When a Mo$_{\mathrm{Sn}}$ center in rutile SnO$_{2}$ (charge state +2, free-carrier scattering neglected, defect concentration 1 × 10²⁰ cm⁻³) is calculated with r2SCAN + T-matrix and Boltzmann transport (remark: this method missed its lab check on dopants that give free carriers; the defect's scattering is probably a little low; the change in the bonds probably reaches beyond the atoms calculated), the mean phonon-defect scattering rate (1.5 THz) is 1.6 ns⁻¹, the mean phonon-defect scattering rate (2 THz) is 36 ns⁻¹, the mean phonon-defect scattering rate (3 THz) is 59 ns⁻¹, the mean phonon-defect scattering rate (4 THz) is 71 ns⁻¹, the mean phonon-defect scattering rate (6 THz) is 69 ns⁻¹ and the mean phonon-defect scattering rate (8 THz) is 130 ns⁻¹. We ran r2SCAN + T-matrix and Boltzmann transport on an Al$_{\mathrm{Zr}}$ center in m-ZrO$_{2}$ (charge state -1, free-carrier scattering neglected, defect concentration 1 × 10²⁰ cm⁻³) (remark: this method missed its lab check on dopants that give free carriers; the defect's scattering is probably a little low; the host's anharmonic force constants fit less well than usual) and found that its mean phonon-defect scattering rate (1.5 THz) is 2.0 ns⁻¹, its mean phonon-defect scattering rate (2 THz) is 6.2 ns⁻¹, its mean phonon-defect scattering rate (3 THz) is 45 ns⁻¹, its mean phonon-defect scattering rate (4 THz) is 96 ns⁻¹, its mean phonon-defect scattering rate (6 THz) is 100 ns⁻¹ and its mean phonon-defect scattering rate (8 THz) is 140 ns⁻¹. When an Y$_{\mathrm{Hf}}$ center in monoclinic HfO$_{2}$ (P2$_{1}$/c) (charge state -1, free-carrier scattering neglected, defect concentration 1 × 10²⁰ cm⁻³) is calculated with PBEsol (partly with r2SCAN force constants) + T-matrix and Boltzmann transport (remark: the same calculation in r2SCAN missed its lab check on dopants that give free carriers; the defect's scattering is probably a little low; the host's anharmonic force constants fit less well than usual), the mean phonon-defect scattering rate (1.5 THz) is 0.78 ns⁻¹, the mean phonon-defect scattering rate (2 THz) is 2.2 ns⁻¹, the mean phonon-defect scattering rate (3 THz) is 11 ns⁻¹, the mean phonon-defect scattering rate (4 THz) is 43 ns⁻¹, the mean phonon-defect scattering rate (6 THz) is 50 ns⁻¹ and the mean phonon-defect scattering rate (8 THz) is 73 ns⁻¹. We ran r2SCAN + T-matrix and Boltzmann transport on a Ga$_{\mathrm{In}}$ center in c-In$_{2}$O$_{3}$ (1 × 10²⁰ cm⁻³ neutral defects on S$_{6}$ indium sites) (remark: this method missed its lab check) and found that its mean phonon-defect scattering rate (0.5 THz) is 0.0046 ns⁻¹, its mean phonon-defect scattering rate (1 THz) is 0.076 ns⁻¹, its mean phonon-defect scattering rate (1.5 THz) is 0.43 ns⁻¹, its mean phonon-defect scattering rate (2 THz) is 1.6 ns⁻¹, its mean phonon-defect scattering rate (3 THz) is 17 ns⁻¹ and its mean phonon-defect scattering rate (4 THz) is 24 ns⁻¹.